| Compound | System | Method | Remark | Result |
|---|---|---|---|---|
| an adlayer of CH3C on Si-terminated tetragonal WSi2(112) | 1.24 nm² cell | r²SCAN+rVV10//rev-vdW-DF2 | not checked against measurements; the surface itself rearranges; a forced packing, past saturation | mean energy of formation per adsorbate from CH4(g) and H2(g) at 9.6 per nm² 2.47 eV |
| an adlayer of Cp on Ir(111) | 1.03 nm² cell | RPBE//rev-vdW-DF2 | not checked against measurements | mean energy of formation per adsorbate from CH4(g) and H2(g) at 1.0 per nm² 5.64 eV; mean energy of formation per adsorbate from CH4(g) and H2(g) at 1.9 per nm² 5.83 eV; mean energy of formation per adsorbate from CH4(g) and H2(g) at 2.9 per nm² 6.10 eV; mean energy of formation per adsorbate from CH4(g) and H2(g) at 3.9 per nm² 6.71 eV |
| adlayer of acac on Ni-terminated δ-Ni2Si(100) (axes b < a < c) | 1.57 nm² cell, acac: acetylacetonate | rev-vdW-DF2 | not checked against measurements | average formation energy per adsorbate at a coverage of 0.6 nm⁻², relative to gas-phase CH4, H2O and H2 4.03 eV; average formation energy per adsorbate at a coverage of 1.3 nm⁻², relative to gas-phase CH4, H2O and H2 4.02 eV; average formation energy per adsorbate at a coverage of 1.9 nm⁻², relative to gas-phase CH4, H2O and H2 4.00 eV; average formation energy per adsorbate at a coverage of 3.2 nm⁻², relative to gas-phase CH4, H2O and H2 4.33 eV; average formation energy per adsorbate at a coverage of 3.8 nm⁻², relative to gas-phase CH4, H2O and H2 4.46 eV; average formation energy per adsorbate at a coverage of 4.5 nm⁻², relative to gas-phase CH4, H2O and H2 4.81 eV |
| I adlayer on the Al-terminated Al3Ta(110) surface | 1.4 nm² of surface per periodic cell | r²SCAN+rVV10//rev-vdW-DF2 | not checked against measurements | average formation energy per adsorbate at a coverage of 6.5 nm⁻², relative to gas-phase I2 -1.51 eV |
| adlayer of CoCp on Al/Co-terminated CoAl(110) | 1.6 nm² of surface per periodic cell | RPBE//rev-vdW-DF2 | not checked against measurements; a forced packing, past saturation; may include the slab's own magnetism; the program warned about an electronic state | mean reaction energy per adsorbate for forming the adlayer from Co(s), CH4(g) and H2(g), at 5.0 nm⁻² 7.63 eV |
| an adlayer of atomic F on Mo(321) | 1.11 nm² cell | r²SCAN+rVV10//rev-vdW-DF2 | the surface itself rearranges; may be too high, as it was run without spin; may be far too high, as forms that rebuild the surface were set aside | average formation energy per adsorbate at a coverage of 23.4 nm⁻², relative to gas-phase F2 -3.69 eV |
| an adlayer of NH on Si-terminated CoSi2(111) | 1.12 nm² cell | rev-vdW-DF2 | not checked against measurements; the surface itself rearranges; lies above a mixture of thinner and denser layers in rev-vdW-DF2 | mean energy of formation per adsorbate from NH3(g) and H2(g) at 5.4 per nm² 0.03 eV; mean energy of formation per adsorbate from NH3(g) and H2(g) at 8.1 per nm² 0.01 eV; mean energy of formation per adsorbate from NH3(g) and H2(g) at 14.3 per nm² 0.17 eV |
| adlayer of Cp on Si-terminated C54-TiSi2(111) | 1.36 nm² of surface per periodic cell | RPBE//rev-vdW-DF2 | not checked against measurements; the surface itself rearranges | mean energy of formation per adsorbate from CH4(g) and H2(g) at 0.7 per nm² 6.63 eV; mean energy of formation per adsorbate from CH4(g) and H2(g) at 5.1 per nm² 7.75 eV |
| an adlayer of atomic Ti on N/Ti-terminated TiN(100) | 1.07 nm² cell | optB88-vdW//rev-vdW-DF2 | not checked against measurements; lies above a mixture of thinner and denser layers in rev-vdW-DF2 | mean formation energy per adsorbate at 3.7 per nm², against Ti(s) 0.84 eV; mean formation energy per adsorbate at 5.6 per nm², against Ti(s) 0.69 eV; mean formation energy per adsorbate at 9.3 per nm², against Ti(s) 0.34 eV |
| an adlayer of atomic B on Rh(211) | 1.07 nm² cell | r²SCAN+rVV10//rev-vdW-DF2 | the slab's lower magnetic state isn't used | mean energy of formation per adsorbate from BH3(g) and H2(g) at 0.9 per nm² -2.36 eV |
| an adlayer of Al(CH3) on Al/Ni-terminated NiAl(110) | 0.94 nm² cell | rev-vdW-DF2 | not checked against measurements | mean reaction energy per adsorbate for forming the adlayer from Al(s), CH4(g) and H2(g), at 7.5 nm⁻² -0.31 eV; mean reaction energy per adsorbate for forming the adlayer from Al(s), CH4(g) and H2(g), at 8.5 nm⁻² -0.25 eV; mean reaction energy per adsorbate for forming the adlayer from Al(s), CH4(g) and H2(g), at 9.6 nm⁻² -0.01 eV |
| NH adsorbate layer on the mixed Mo–Si termination of tetragonal MoSi2(110) | 1.25 nm² of surface per periodic cell | rev-vdW-DF2 | not checked against measurements; the surface itself rearranges; at best metastable in rev-vdW-DF2; may be far too high, as forms that rebuild the surface were set aside | mean energy of formation per adsorbate from NH3(g) and H2(g) at 13.6 per nm² 0.03 eV; mean energy of formation per adsorbate from NH3(g) and H2(g) at 15.2 per nm² 0.29 eV |
| adlayer of Cp on Si-terminated TiSi(210) (axes b < c < a) | 0.97 nm² of surface per periodic cell | r²SCAN+rVV10//rev-vdW-DF2 | not checked against measurements; a forced packing, past saturation | mean energy of formation per adsorbate from CH4(g) and H2(g) at 5.1 per nm² 6.72 eV |
| Cl adlayer on the Si-terminated Mo3Si(110) surface | 1.35 nm² of surface per periodic cell | rev-vdW-DF2 | not checked against measurements | average formation energy per adsorbate at a coverage of 0.7 nm⁻², relative to gas-phase Cl2 -1.93 eV; average formation energy per adsorbate at a coverage of 3.0 nm⁻², relative to gas-phase Cl2 -1.95 eV; average formation energy per adsorbate at a coverage of 4.4 nm⁻², relative to gas-phase Cl2 -1.94 eV; average formation energy per adsorbate at a coverage of 5.9 nm⁻², relative to gas-phase Cl2 -1.95 eV; average formation energy per adsorbate at a coverage of 7.4 nm⁻², relative to gas-phase Cl2 -1.92 eV; average formation energy per adsorbate at a coverage of 8.9 nm⁻², relative to gas-phase Cl2 -1.83 eV |
| W(110) slab with a SiF adsorbate layer | 1.14 nm² of surface per periodic cell | optB88-vdW//rev-vdW-DF2 | a forced packing, past saturation | average formation energy per adsorbate at a coverage of 14.1 nm⁻², relative to gas-phase HF, SiH4 and H2 -1.82 eV |
| an adlayer of atomic Cl on Si-terminated ZrSi2(021) (axes c < a < b) | 0.92 nm² cell | rev-vdW-DF2 | not checked against measurements | average formation energy per adsorbate at a coverage of 1.1 nm⁻², relative to gas-phase Cl2 -2.53 eV; average formation energy per adsorbate at a coverage of 3.3 nm⁻², relative to gas-phase Cl2 -2.50 eV; average formation energy per adsorbate at a coverage of 4.4 nm⁻², relative to gas-phase Cl2 -2.35 eV; average formation energy per adsorbate at a coverage of 5.5 nm⁻², relative to gas-phase Cl2 -2.24 eV; average formation energy per adsorbate at a coverage of 6.6 nm⁻², relative to gas-phase Cl2 -2.18 eV |
| an adlayer of C2H5 on Al/Sc-terminated Al3Sc(111) | 1.16 nm² cell | RPBE//rev-vdW-DF2 | not checked against measurements; at best metastable in rev-vdW-DF2; a forced packing, past saturation | mean energy of formation per adsorbate from CH4(g) and H2(g) at 12.1 per nm² 4.06 eV |
| CH3CH(CH3)O adlayer on the Si/Ti-terminated Ti5Si3(0001) surface | 1.44 nm² of surface per periodic cell | optB88-vdW//rev-vdW-DF2 | not checked against measurements; the program warned about an electronic state | average formation energy per adsorbate at a coverage of 0.7 nm⁻², relative to gas-phase CH4, H2O and H2 -0.81 eV; average formation energy per adsorbate at a coverage of 1.4 nm⁻², relative to gas-phase CH4, H2O and H2 -0.78 eV |
| RhAl(110) slab with Al/Rh termination and an adsorbed layer of Al atoms | 1.01 nm² of surface per periodic cell | RPBE//rev-vdW-DF2 | not checked against measurements; lies above a mixture of thinner and denser layers in rev-vdW-DF2 | mean formation energy per adsorbate at 5.9 per nm², against Al(s) -0.25 eV; mean formation energy per adsorbate at 7.9 per nm², against Al(s) -0.29 eV; mean formation energy per adsorbate at 9.9 per nm², against Al(s) -0.29 eV |
| an adlayer of CH3CH(CH2)CH3 on Al-terminated θ-CuAl2(001) | 1.46 nm² cell | r²SCAN+rVV10//rev-vdW-DF2 | not checked against measurements | mean energy of formation per adsorbate from CH4(g) and H2(g) at 0.7 per nm² 2.30 eV; mean energy of formation per adsorbate from CH4(g) and H2(g) at 1.4 per nm² 2.27 eV; mean energy of formation per adsorbate from CH4(g) and H2(g) at 2.7 per nm² 2.23 eV |
| CH adlayer on the Co/Si-terminated CoSi(100) surface | 1.17 nm² of surface per periodic cell | r²SCAN+rVV10//rev-vdW-DF2 | not checked against measurements; the slab's lower magnetic state isn't used | mean energy of formation per adsorbate from CH4(g) and H2(g) at 0.9 per nm² 1.24 eV; mean energy of formation per adsorbate from CH4(g) and H2(g) at 5.1 per nm² 1.31 eV; mean energy of formation per adsorbate from CH4(g) and H2(g) at 6.8 per nm² 1.62 eV; mean energy of formation per adsorbate from CH4(g) and H2(g) at 10.2 per nm² 1.93 eV |
| atomic H adlayer on Si-terminated HfSi(210) (b < c < a) | 1.07 nm² of surface per periodic cell | rev-vdW-DF2 | not checked against measurements | average formation energy per adsorbate at a coverage of 16.8 nm⁻², relative to gas-phase H2 -0.12 eV; average formation energy per adsorbate at a coverage of 20.6 nm⁻², relative to gas-phase H2 -0.06 eV |
| Ni(111) slab with a NH adsorbate layer | 0.85 nm² of surface per periodic cell | r²SCAN+rVV10//rev-vdW-DF2 | not checked against measurements; the surface itself rearranges; lies above a mixture of thinner and denser layers in rev-vdW-DF2 | mean energy of formation per adsorbate from NH3(g) and H2(g) at 10.6 per nm² 0.21 eV |
| pentane-2,4-dionate on the Cu(111) surface | 1.41 nm² cell, acac: acetylacetonate | rev-vdW-DF2 | not checked against measurements | average formation energy per adsorbate at a coverage of 5.0 nm⁻², relative to gas-phase CH4, H2O and H2 5.55 eV |